compound; case; method; result
bare Al(110); recoil ejection of Al from the surface, kick along the outward normal to the Al atom, which has 7 Al-Al bonds to the surface and is outermost, 0.90 nm² cell at 0 K, one trajectory after a recoil of 4.102 eV; r2SCAN molecular dynamics; "atomic-sphere-projected spin magnetic moment of the aluminum at 9.73 fs into the trajectory 0.00 μB; atomic-sphere-projected spin magnetic moment of the aluminum at 20.57 fs into the trajectory 0.00 μB; atomic-sphere-projected spin magnetic moment of the aluminum at 30.44 fs into the trajectory 0.00 μB; atomic-sphere-projected spin magnetic moment of the aluminum at 43.45 fs into the trajectory 0.00 μB; atomic-sphere-projected spin magnetic moment of the aluminum at 58.16 fs into the trajectory 0.00 μB; atomic-sphere-projected spin magnetic moment of the aluminum at 72.36 fs into the trajectory 0.00 μB"
bare α-Al2O3(0001); recoil ejection of Al from the surface, kick along the outward normal to the Al atom, which has 6 Al-O bonds to the surface and lies 1.01 Å below the highest atom, 1.37 nm² cell at 0 K, one trajectory after a recoil of 25.2 eV; r2SCAN molecular dynamics; atomic-sphere-projected spin magnetic moment of the aluminum at 89.08 fs into the trajectory 0.06 μB